PbZn3Te4 (space group R3m) by LDA → formation energy -0.3 eV per atom
C3GeNbSi2Sn (space group #8) by PBEsol → density of states within about 0.2 eV of the Fermi level 0.412 states/eV per atom, shear modulus (Hill average) 47.30 GPa, Young's modulus (Hill average) 127.1 GPa, Poisson's ratio (Hill average) 0.344, longitudinal speed of sound in a polycrystal 6.195 km/s, transverse speed of sound in a polycrystal 3.025 km/s